| crystal | symmetry | functional | result |
|---|---|---|---|
| Y4Pt3Pd | P4/mmm, tetragonal | HSE06 | second-order elastic constant C33 148.1 GPa; second-order elastic constant C44 36.16 GPa; Hill-averaged Poisson ratio 0.348; longitudinal sound speed in the polycrystalline material 3.954 km/s; transverse acoustic velocity vT in polycrystalline form 1.907 km/s; θD from the mean sound velocity 230.6 K |
| Ca2Rh3Mg | R-3m, rhombohedral | PBEsol | second-order elastic constant C33 158.1 GPa; second-order elastic constant C44 26.88 GPa; Hill-averaged Poisson ratio 0.347; longitudinal sound speed in the polycrystalline material 4.831 km/s; transverse acoustic velocity vT in polycrystalline form 2.339 km/s; θD from the mean sound velocity 297.7 K |
| CaAgGa2Ge | I4mm | PBEsol | second-order elastic constant C33 137.7 GPa; second-order elastic constant C44 32.20 GPa; ħω_p (directional average) 4.801 eV; ħω_p,ab 5.662 eV; ħω_p,c 2.249 eV; orientation-averaged ρλ product 20.21 10⁻¹⁶ Ω m² |
| CaLaNi2As2 | P-3m1, trigonal | PBEsol | second-order elastic constant C33 111.7 GPa; second-order elastic constant C44 44.81 GPa; Hill-averaged Poisson ratio 0.290; longitudinal sound speed in the polycrystalline material 4.840 km/s; transverse acoustic velocity vT in polycrystalline form 2.632 km/s; θD from the mean sound velocity 325.7 K |
| TaVCN | P-3m1, trigonal | PBEsol | second-order elastic constant C33 685.4 GPa; second-order elastic constant C44 223.1 GPa; Hill-averaged Poisson ratio 0.230; longitudinal sound speed in the polycrystalline material 7.431 km/s; transverse acoustic velocity vT in polycrystalline form 4.399 km/s; θD from the mean sound velocity 674.1 K |
| TiMoVCrC2 | P4mm, tetragonal | PBEsol | second-order elastic constant C33 487.5 GPa; second-order elastic constant C44 134.1 GPa; Hill-averaged Poisson ratio 0.246; longitudinal sound speed in the polycrystalline material 8.380 km/s; transverse acoustic velocity vT in polycrystalline form 4.862 km/s; θD from the mean sound velocity 724.2 K |
| TiNbSi2As2 | P4mm, tetragonal | HSE06 | second-order elastic constant C33 337.1 GPa; second-order elastic constant C44 91.07 GPa; Hill-averaged Poisson ratio 0.213; longitudinal sound speed in the polycrystalline material 7.056 km/s; transverse acoustic velocity vT in polycrystalline form 4.261 km/s; θD from the mean sound velocity 560.6 K |
| CaIr2Al3 | P4/mmm | HISS | second-order elastic constant C33 202.0 GPa; second-order elastic constant C44 94.35 GPa; Hill-averaged Poisson ratio 0.203; longitudinal sound speed in the polycrystalline material 5.546 km/s; transverse acoustic velocity vT in polycrystalline form 3.385 km/s; θD from the mean sound velocity 439.4 K |